Sc2NbSi2 (P4/mbm)
functional: r²SCAN
300 K lattice-scattering resistivity in the basal plane: 47.23 μΩ·cm
phonon-limited electrical resistivity ρc at 300 K: 36.74 μΩ·cm
electron-phonon coupling strength λ: 0.392
mean free path le of conduction electrons at 300 K: 4.339 nm

Cd4Li5 (P-3m1, No. 164), in the Li5In4 lattice
functional: r²SCAN
300 K lattice-scattering resistivity in the basal plane: 12.26 μΩ·cm
phonon-limited electrical resistivity ρc at 300 K: 19.11 μΩ·cm
electron-phonon coupling strength λ: 0.497
mean free path le of conduction electrons at 300 K: 8.884 nm

In2Ir (P4/mmm, No. 123)
functional: r²SCAN
300 K lattice-scattering resistivity in the basal plane: 10.85 μΩ·cm
phonon-limited electrical resistivity ρc at 300 K: 8.388 μΩ·cm
electron-phonon coupling strength λ: 0.224
mean free path le of conduction electrons at 300 K: 17.40 nm

Ba2SrCd2 (P-3m1), on the lattice of Ba2SrIn2
functional: GGA-PBEsol
300 K lattice-scattering resistivity in the basal plane: 110.2 μΩ·cm
phonon-limited electrical resistivity ρc at 300 K: 79.59 μΩ·cm
electron-phonon coupling strength λ: 0.688
mean free path le of conduction electrons at 300 K: 2.528 nm

Cu2RhW (P4/mmm, No. 123)
functional: r²SCAN
300 K lattice-scattering resistivity in the basal plane: 32.48 μΩ·cm
phonon-limited electrical resistivity ρc at 300 K: 76.99 μΩ·cm
electron-phonon coupling strength λ: 0.877
mean free path le of conduction electrons at 300 K: 1.968 nm

CuPt2Y (I4/mmm, No. 139)
functional: r²SCAN
300 K lattice-scattering resistivity in the basal plane: 10.19 μΩ·cm
phonon-limited electrical resistivity ρc at 300 K: 10.40 μΩ·cm
electron-phonon coupling strength λ: 0.210
mean free path le of conduction electrons at 300 K: 15.63 nm

LuLaH4 (P4/mmm, No. 123), (1,1) superlattice
functional: GGA-PBEsol
300 K lattice-scattering resistivity in the basal plane: 18.43 μΩ·cm
phonon-limited electrical resistivity ρc at 300 K: 18.85 μΩ·cm
electron-phonon coupling strength λ: 0.261
mean free path le of conduction electrons at 300 K: 10.36 nm

GaNi2Cd (P4/mmm, No. 123), in the MgNi2Ga lattice
functional: GGA-PBEsol
300 K lattice-scattering resistivity in the basal plane: 7.708 μΩ·cm
phonon-limited electrical resistivity ρc at 300 K: 10.00 μΩ·cm
electron-phonon coupling strength λ: 0.320
mean free path le of conduction electrons at 300 K: 11.37 nm

Pd5YGe (P4/mmm, No. 123)
functional: r²SCAN
300 K lattice-scattering resistivity in the basal plane: 5.966 μΩ·cm
phonon-limited electrical resistivity ρc at 300 K: 6.851 μΩ·cm
electron-phonon coupling strength λ: 0.079
mean free path le of conduction electrons at 300 K: 46.02 nm

Al3ZnLa3Si2 (P-62m, No. 189)
functional: r²SCAN
300 K lattice-scattering resistivity in the basal plane: 88.78 μΩ·cm
phonon-limited electrical resistivity ρc at 300 K: 115.5 μΩ·cm
electron-phonon coupling strength λ: 0.480
mean free path le of conduction electrons at 300 K: 4.148 nm

TiMo5 (P4/mmm)
functional: r²SCAN
300 K lattice-scattering resistivity in the basal plane: 5.505 μΩ·cm
phonon-limited electrical resistivity ρc at 300 K: 7.249 μΩ·cm
electron-phonon coupling strength λ: 0.237
mean free path le of conduction electrons at 300 K: 16.38 nm

AgPd3 (I4/mmm, No. 139)
functional: GGA-PBEsol
300 K lattice-scattering resistivity in the basal plane: 11.37 μΩ·cm
phonon-limited electrical resistivity ρc at 300 K: 20.71 μΩ·cm
electron-phonon coupling strength λ: 0.331
mean free path le of conduction electrons at 300 K: 11.66 nm

NiPdCaP2 (I-4m2, No. 119)
functional: r²SCAN
300 K lattice-scattering resistivity in the basal plane: 28.38 μΩ·cm
phonon-limited electrical resistivity ρc at 300 K: 11.99 μΩ·cm
electron-phonon coupling strength λ: 0.406
mean free path le of conduction electrons at 300 K: 7.207 nm

HfZr3CN3 (P3m1)
functional: r²SCAN
300 K lattice-scattering resistivity in the basal plane: 36.53 μΩ·cm
phonon-limited electrical resistivity ρc at 300 K: 16.76 μΩ·cm
electron-phonon coupling strength λ: 0.534
mean free path le of conduction electrons at 300 K: 6.328 nm

ZrTaC2 (R3m, No. 160)
functional: GGA-PBEsol
300 K lattice-scattering resistivity in the basal plane: 44.40 μΩ·cm
phonon-limited electrical resistivity ρc at 300 K: 91.48 μΩ·cm
electron-phonon coupling strength λ: 0.796
mean free path le of conduction electrons at 300 K: 2.500 nm

Ni2SrGe (P63/mmc, No. 194)
functional: GGA-PBEsol
300 K lattice-scattering resistivity in the basal plane: 7.714 μΩ·cm
phonon-limited electrical resistivity ρc at 300 K: 100.8 μΩ·cm
electron-phonon coupling strength λ: 0.294
mean free path le of conduction electrons at 300 K: 9.662 nm

ZnPt3 (P-6m2, No. 187)
functional: r²SCAN
300 K lattice-scattering resistivity in the basal plane: 8.425 μΩ·cm
phonon-limited electrical resistivity ρc at 300 K: 13.53 μΩ·cm
electron-phonon coupling strength λ: 0.401
mean free path le of conduction electrons at 300 K: 8.674 nm

TiAl2Si (I-4m2)
functional: GGA-PBEsol
remark: doubtful
300 K lattice-scattering resistivity in the basal plane: 29.11 μΩ·cm
phonon-limited electrical resistivity ρc at 300 K: 66.96 μΩ·cm
electron-phonon coupling strength λ: 0.149
mean free path le of conduction electrons at 300 K: 15.15 nm

Ti3C2Ge (P63/mmc, No. 194), +0.8% biaxial strain parallel to (0001)
functional: GGA-PBEsol
300 K lattice-scattering resistivity in the basal plane: 14.07 μΩ·cm
phonon-limited electrical resistivity ρc at 300 K: 19.35 μΩ·cm
electron-phonon coupling strength λ: 0.240
mean free path le of conduction electrons at 300 K: 10.91 nm
expt.: unstrained Ti3C2Ge (312 MAX phase, P63/mmc): resistivity = 28 μΩ cm (300 K); unstrained Ti3C2Ge (MAX phase, P63/mmc): resistivity = 28 μΩ cm (300 K, residual resistivity ratio 5.6)

ZnAgY4 (P4/mmm, No. 123)
functional: r²SCAN
300 K lattice-scattering resistivity in the basal plane: 91.32 μΩ·cm
phonon-limited electrical resistivity ρc at 300 K: 168.7 μΩ·cm
electron-phonon coupling strength λ: 0.488
mean free path le of conduction electrons at 300 K: 2.546 nm

Cu2BaB2 (I4/mmm, No. 139)
functional: r²SCAN
300 K lattice-scattering resistivity in the basal plane: 14.00 μΩ·cm
phonon-limited electrical resistivity ρc at 300 K: 27.82 μΩ·cm
electron-phonon coupling strength λ: 0.402
mean free path le of conduction electrons at 300 K: 7.945 nm

SnPdTe2 (R-3m, No. 166)
functional: r²SCAN
300 K lattice-scattering resistivity in the basal plane: 21.55 μΩ·cm
phonon-limited electrical resistivity ρc at 300 K: 18.90 μΩ·cm
electron-phonon coupling strength λ: 0.730
mean free path le of conduction electrons at 300 K: 5.453 nm

Zn6AgZr2 (P6/mmm, No. 191)
functional: r²SCAN
300 K lattice-scattering resistivity in the basal plane: 107.6 μΩ·cm
phonon-limited electrical resistivity ρc at 300 K: 34.14 μΩ·cm
electron-phonon coupling strength λ: 0.796
mean free path le of conduction electrons at 300 K: 2.569 nm

Al3Cu3Pt2 (P-62m, No. 189), in the Ni2Cu3Al3 lattice
functional: GGA-PBEsol
300 K lattice-scattering resistivity in the basal plane: 8.839 μΩ·cm
phonon-limited electrical resistivity ρc at 300 K: 11.95 μΩ·cm
electron-phonon coupling strength λ: 0.289
mean free path le of conduction electrons at 300 K: 14.61 nm